{"formula": "TiC3O8", "sg": "C2", "xc": "MACE-MPA-0 (machine-learned potential)", "formation energy from the elements [eV atom⁻¹]": -1.52}
{"formula": "NbWTe3S", "case": "atomically thin sheet, on the lattice of NbWSe3S", "xc": "HSE03", "calculated band gap [eV]": 0.00}
{"formula": "Mg5In2", "sg": "C2/m", "xc": "DFT-PBEsol", "unit cell dimension a [Å]": 15.76, "b-axis length [Å]": 6.151, "cell parameter along the c axis [Å]": 7.347, "volumetric mass density [g/cc]": 3.678, "mean nearest-neighbor separation [Å]": 2.944, "cell angle beta (conventional cell) [degrees]": 117.1}
{"formula": "ordered TiTa0.5Nb0.5Co4", "sg": "P3m1", "xc": "DFT (LDA)", "remark": "doubtful: it includes the strain energy of another functional's geometry", "formation energy from the elements [eV atom⁻¹]": -0.31}